First-principles data

With DD-r²SCANH with spin-orbit coupling, we obtain for CuCdAlTe3 [Cm, #8] an excess of the least direct gap over the band gap by DD-r2SCANH of 0.00 eV.
Calculations on RbScO2 [P63/mmc] with DD-r²SCANH with spin-orbit coupling yield an excess of the least direct gap over the band gap by DD-r2SCANH of 0.49 eV.
With DD-r²SCANH with spin-orbit coupling, we obtain for lithium hexafluoroarsenate [R-3, #148] an excess of the least direct gap over the band gap by DD-r2SCANH of 0.05 eV.
Calculations on Aurivillius-phase SrBi2Ta2O9 [Cmc21] with DD-r²SCANH with spin-orbit coupling yield an excess of the least direct gap over the band gap by DD-r2SCANH of 0.05 eV.